DFT results

crystal & space group & case & functional & remark & result & experiment \\
\hline
AuCuSc$_{3}$ & P2/m & - & optB88-vdW & doubtful: it includes the strain energy of another functional's geometry & formation energy per atom -0.36 eV per atom & - \\
LaNaK$_{2}$F$_{6}$ & P4/mbm & - & DFT-PBEsol & - & electron effective mass m* 0.62 m0 & - \\
NbMo$_{3}$C$_{2}$N$_{2}$ & R-3m & - & DFT-PBEsol & - & density of states within about 0.2 eV of the Fermi energy 0.552 states/eV per atom & - \\
Na2AlNiO4 & P2/m & at 6 GPa & DFT-r2SCAN & not the ground state & d$_{max}$ from Ni to its first coordination shell 2.000 Å; volume strain ε$_{V}$ -3.750 % & - \\
AlCdCuS$_{3}$ & Cm & - & DFT (LDA) & doubtful: it includes the strain energy of another functional's geometry & formation energy per atom -0.82 eV per atom & - \\
Al$_{6}$PtCu$_{3}$Ru$_{2}$ & P4/mmm & - & DFT-PBEsol & - & elastic modulus C$_{33}$ 209.6 GPa; elastic modulus C$_{44}$ 103.2 GPa; ν$_{VRH}$ 0.313; longitudinal acoustic velocity (polycrystalline average) 5.793 km s⁻¹; aggregate shear-wave velocity V$_{S}$ 3.020 km s⁻¹; Debye temperature Θ$_{D}$ from the average sound velocity 425.1 K & - \\
Sc5IrIn4 & P4/mmm & +1% biaxial strain in the (001) plane, other dimensions held & SCAN+rVV10 & - & optical reflectivity at a wavelength of 589 nm 52.14 %; index of refraction at 589 nm 3.351; extinction coefficient k at 589 nm 3.013; index of refraction at 193 nm 0.821; extinction coefficient k at 193 nm 2.256 & - \\
Mg2Hg4Se5S & P1 & - & r2SCAN+rVV10 & - & computed direct band gap 0.389 eV & - \\
TiGeO$_{4}$ & Cmmm & - & DFT (LDA) & - & average volume per atom 9.7 Å³ per atom & - \\
InCo$_{2}$Nb$_{2}$ & P4/mbm & - & DFT-r2SCAN & - & cell length a 7.026 Å; lattice constant c 3.071 Å; density 9.169 g/cm3; average distance from each atom to its closest neighbor 2.579 Å; shortest Nb–neighbor distance in the first coordination shell 2.554 Å; d$_{max}$ from Nb to its first coordination shell 2.594 Å & - \\
Ta$_{2}$Zr$_{4}$SiC$_{4}$ & C2/m & at 2 GPa & DFT-HSE06 & - & average volume per atom 14.3 Å³ per atom & - \\
VW$_{2}$S$_{5}$Te & P3m1 & on the lattice of W2ZrS5Te & r2SCAN+D3(BJ) & - & elastic modulus C$_{13}$ 5.70 GPa; elastic modulus C$_{33}$ 29.91 GPa; elastic modulus C$_{44}$ 13.17 GPa; largest on-site spin moment 1.162 μB; ν$_{VRH}$ 0.182 & - \\
TiMn$_{2}$ZnO$_{6}$ & R3 & +1.5% biaxial strain in the (0001) plane, other dimensions held & DFT-HSE06 & - & computed VBM–CBM gap 2.64 eV & - \\
V$_{2}$NbSi & Ama2 & -0.5% biaxial strain in the (100) plane & DFT-HSE06 & - & average volume per atom 13.8 Å³ per atom & - \\
Hg$_{3}$Cd$_{5}$S$_{8}$ & P3m1 & P3m1 order with 38% unlike pairs & DFT-HSE06 & doubtful: it includes the strain energy of another functional's geometry & energy difference ΔE with respect to the P3m1 arrangement having 25% dissimilar-atom pairs 0.253 meV per atom & - \\
Al$_{3}$As$_{2}$Sb & Immm & - & SCAN+rVV10 & doubtful: it includes the strain energy of another functional's geometry & formation energy per atom -0.14 eV per atom & - \\
Ba2SeH2 & I4/mmm & +0.8% uniaxial strain along [100] & DFT-r2SCAN & doubtful: two programs disagree under PBEsol & hole effective mass m$_{h}$* harmonically averaged over directions 2.367 m0 & - \\
Ca$_{2}$SF$_{2}$ & P-3m1 & - & DFT-HSE06 & - & formation energy per atom -3.34 eV per atom & - \\
antifluorite Mg$_{2}$Ge & - & +2% uniaxial strain along [001] & SCAN & - & computed VBM–CBM gap 0.30 eV & unstrained Mg2Ge (CaF2 type, Fm-3m): band gap 0.57 eV (indirect, optical) \\
KSbSeTe & R3m & - & vdW-DF3-opt2 & - & computed direct band gap 1.307 eV & - \\
GeSeTe & P1 & - & HSE06+D3(BJ) & - & computed direct band gap 0.694 eV & - \\
Mg2Ti2Ir2InAl & P-4m2 & +1% biaxial strain in the (001) plane, other dimensions held & MVS & - & hole effective mass m$_{h}$* harmonically averaged over directions 0.690 m0; optical transition energy (median) 2.750 eV & - \\
Sc$_{2}$SSe$_{2}$ & R3m & - & rev-vdW-DF2 & - & formation energy per atom -1.80 eV per atom & - \\
Co$_{3}$Fe$_{2}$Ge & C2/m & - & DFT-HSE06 & - & computed VBM–CBM gap 0.00 eV & - \\
PbHgCu$_{2}$Se$_{2}$Te$_{2}$ & C2 & -2% uniaxial strain along [001] & DFT-r2SCAN & - & d$_{max}$ from Te to its first coordination shell 2.916 Å; average transverse strain 0.816 % & - \\
CrMoW$_{2}$N$_{4}$ & P-6m2 & - & DFT-r2SCAN & - & density of states within about 0.4 eV of the Fermi energy 0.531 states/eV per atom & - \\
CuIrTi$_{6}$ & Pm-3 & - & v2-sregTM & - & density of states within about 0.2 eV of the Fermi energy 1.374 states/eV per atom & - \\
Co$_{2}$RuGeSi$_{2}$ & Amm2 & +1% uniaxial strain along [001] & DFT-r2SCAN & - & magnetic moment 0.31 μ_B/atom & - \\
Rb2SeBr6 & Fm-3m & on the lattice of Rb2SeCl6 & DFT-r2SCAN & - & bulk modulus B$_{0}$ 38 GPa & - \\
C10H8Cl2F2N2Pt & P-1 & at 0.5 GPa & HSE06+D3(BJ) & - & electron effective mass m* 2.27 m0 & - \\
Os$_{3}$Nb & Pm-3m & - & optB88-vdW & doubtful & elastic modulus C$_{11}$ 498.1 GPa & - \\
SbAs$_{5}$S$_{3}$Se$_{6}$ & Cm & +1.5% uniaxial strain along [100] & PET-OMAD-S+D3(BJ) (machine-learned potential) & - & average volume per atom 21.0 Å³ per atom & - \\